Computed values

amorphous InGaZnO4 (cooled at 3 K/ps), O atom (bonded to 2 In, 1 Ga and 1 Zn at 1.85 to 2.46 Å), defect-free, quenched sample 8 | r²SCAN (remark: such values missed their lab check; a learned potential made the glass) | ¹⁷O C_Q: 4.49 MHz | quadrupolar asymmetry parameter ηQ: 0.63
a free-standing (101) film of 8 cation layers cut from polar orthorhombic (Pca21) ZrO2, polar axis c, with 1 × (F⁻ added on the positive face and O replaced by F on the negative face) per 37 Å² cell | r2SCAN+rVV10 (remark: not checked against measurements) | effective coordination number (ECoN) of cation layer 1 from the positive polar face: 5.1 | effective coordination number (ECoN) of cation layer 2 from the positive polar face: 6.6 | effective coordination number (ECoN) of cation layer 3 from the positive polar face: 6.8 | effective coordination number (ECoN) of cation layer 4 from the positive polar face: 6.7 | effective coordination number (ECoN) of cation layer 5 from the positive polar face: 6.6 | effective coordination number (ECoN) of cation layer 6 from the positive polar face: 6.7
F on O's site in amorphous In-Zn oxide (In:Zn = 1:5), at an O site originally bonded to Zn at 1.98 Å, Zn at 2.01 Å, In at 2.16 Å, In at 2.23 Å, Fermi level at the conduction band minimum, against ½F2 and ½O2 | HSE06 (remark: a learned potential made the glass; not checked against measurements; one site in one model) | E_form, charge state +1: -1.02 eV
hydroxylated monoclinic HfO2(-111) surface (2.3 terminal OH/nm², 2.3 bridging OH/nm²), surface Hf atom (bonded to 7 O, and to F of the adsorbate; 1.9 Å below the adsorbate-free surface's top heavy atom) beside intact adsorbed MoF6, adsorbate coverage of 0.76 per nm² | r2SCAN on r2SCAN+rVV10 geometries (remark: partly dissociated, with a bond stretched by over 18%) | atoms-in-molecules (AIM) charge on Hf in the ground state: 2.68 e | Bader charge on core-ionised Hf, counting the hole's positive charge: 2.84 e
the reaction Rh(EtCp)(chd)* + O* → Rh(chd)* + cyclo[C(CH2CH3)(O)CHCHCHCH]* on Rh(111), chd: 1,3-cyclohexadiene | harmonic transition-state theory on RPBE//rev-vdW-DF2 (remark: the path may rise further; a lower path, on which other bonds change too, may exist; only an estimate, as no saddle converged) | log10 k_fwd (s⁻¹ per site, unit coverages) at 200 °C: 2.2 | log10 k_fwd (s⁻¹ per site, unit coverages) at 300 °C: 3.9 | log10 k_fwd (s⁻¹ per site, unit coverages) at 400 °C: 5.2 | log10(k_rev/s⁻¹) at 300 °C, per site at unit coverages: -3.1
Cu (Fm-3m), Ge on Cu's site at the coherent twin boundary on (111) | PBEsol on r2SCAN geometries (remark: not checked against measurements) | E_seg at the site nearest the fault plane, negative for binding: -0.065 eV
gas-phase reaction MgCl → Mg + Cl | a collision-limit estimate on r2SCAN-D4//PBE0-D3(BJ) (remark: not checked against measurements) | upper limit of log10 k∞ (k∞ in s⁻¹) at 200 °C: -23.9 | upper limit of log10 k∞ (k∞ in s⁻¹) at 300 °C: -17.2 | upper limit of log10 k∞ (k∞ in s⁻¹) at 400 °C: -12.6
amorphous SiO2 with 4.1 OH per nm², reaction [C2H2N3]* + HfCl4 → Cl* + [C2H2N3]HfCl3 at a full inhibitor layer of 1,2,4-triazole (bound by triazole + OH* → C2H2N3* + H2O; 3.4 per nm²), 1.45 nm² cell, gas at 10 Pa | transition-state theory on ωB97M-V//r2SCAN+rVV10 (remark: not checked against measurements; one patch of a glass that a learned potential made; the slab has a lower form; with estimated vibrations) | Arrhenius-form activation energy for release of the gaseous product from the surface at 250 °C: 0.97 eV | log10(k_des/s⁻¹) of the gaseous product at 250 °C: 9.8